Formula & Space group & Case & Functional & Isotropic ¹³C hyperfine coupling a [MHz] & Axial ¹³C hyperfine coupling b (A∥ = a + 2b) [MHz] & Net spin on the atom (in its Voronoi cell) [electrons] \\
\hline
4H-SiC & P63mc & vacancy of C next to interstitial H, 4H polytype, charge 0, spin 1/2, on the quasi-cubic site of C, about Cs symmetry, nucleus: C with 4 Si at 1.88 to 1.90 Å, 1.9 Å from the atom with the most spin & DD-PBE0 on HSE06 geometries & 29.2 & 4.25 & 0.050 \\